- TaW$_{3}$Mo$_{4}$ in Pmmm: PBEsol electrical resistivity at 300 K 4.6 uOhm cm
- Mo3N2 in R-3c: optB86b-vdW calculated energy band gap 0.00 eV
- HfNbGe2 in R-3m: HSE06 calculated energy band gap 0.00 eV
- Mg$_{2}$PN$_{3}$ in Cmc2$_{1}$: HSE06 calculated minimum direct band gap 5.846 eV
- La$_{2}$AlPb in Amm2: MACE-MPA-0 (machine-learned potential) atomic volume 31.6 Å^3/atom
- Ru$_{2}$Al$_{2}$Ge in P$\bar{3}$m1, on the lattice of Co2Al2Ge: PBEsol (remark: without LO-TO splitting) highest phonon wavenumber at q = 0 (without LO–TO splitting) 464 cm⁻¹
- HfPtSn2S8 in C2/m: HSE06 calculated energy band gap 1.60 eV
- In2AlP3 in P-3m1, -2% biaxial strain in the (0001) plane: r²SCAN density of states within about 0.2 eV of the Fermi energy 0.438 states/eV per atom, ħω_p (directional average) 5.248 eV, Drude plasma frequency for light polarized in the basal plane 5.299 eV, free-carrier plasma energy in the c direction 5.144 eV, direction-averaged ρλ 13.09 10⁻¹⁶ Ω m², product of resistivity and electron mean free path in the ab plane 12.50 10⁻¹⁶ Ω m²
- HfZrGe$_{2}$O$_{8}$ in I$\bar{4}$m2, +3% biaxial strain in the (100) plane: r²SCAN length of lattice vector c 6.455 Å, ρ 6.166 g/cm³, mean distance to the closest neighbouring atom 1.819 Å, minimum first-shell coordination distance d$_{min}$ of Zr 2.099 Å, longest Zr–X distance (X = first-shell neighbor) 2.407 Å, lattice strain Δd/d$_{0}$ of the (100) planes -1.767 %
- GeSiS4 in I-4: r²SCAN electron effective mass 0.94 m₀
- MnFe$_{2}$Ni in I4/mmm, +2% biaxial strain in the (001) plane, other dimensions held: r²SCAN (remark: doubtful: it relaxed to a cell whose proportions differ from the given one's by over 8%) frequency of the lowest Γ-point optical mode (negative values denote imaginary frequencies) 164.8 cm⁻¹
- VRh in P2/m: PBEsol (remark: without LO-TO splitting) highest phonon wavenumber at q = 0 (without LO–TO splitting) 296 cm⁻¹
- MgPbSSe in P4/mmm, on the lattice of MgCdSSe: PBEsol density of states within about 0.2 eV of the Fermi energy 0.043 states/eV per atom
- BaCuAs$_{2}$ in Cmcm: LDA (remark: doubtful: it includes the strain energy of another functional's geometry) formation energy from the elements -0.68 eV per atom
- CsRb$_{4}$I$_{5}$ in Immm: r²SCAN+D3(BJ)-ATM directionally averaged hole effective mass (harmonic mean) 1.210 m₀
- Mg4ZnTe5 in R3m: r²SCAN atomic volume 32.7 Å^3/atom